Task: estimate the r²SCAN result for Si diffusion along the Σ13 (431)[-111] symmetric tilt grain boundary in bcc Mo (remark: this method missed its lab check).
Answer: Em(Si_Mo–V_Mo) along [-111] 1.09 eV, Em(Si_Mo–V_Mo) along [2-57] 1.52 eV, migration energy of the Si interstitial or interstitialcy along [-111] 0.80 eV and migration energy of the Si interstitial or interstitialcy along [2-57] 2.72 eV